Simulation summary

Within r2SCAN+rVV10, a 6-atom Mn cluster on monolayer WSe2 (lowest heaped or upright form) (remark: the program warned about an electronic state) is found to have a min. d(Mn–Mn), intracluster of 2.55 Å, a nearest-neighbour distance to surface Se of 2.61 Å, a cluster charge by Bader (QTAIM) partitioning of 1.45 e, a net Hirshfeld spin moment of the cluster of 0.1 μ_B and a metal–support adhesion energy of the whole cluster, with the free cluster held in its adsorbed shape (positive if bound) of 2.07 eV.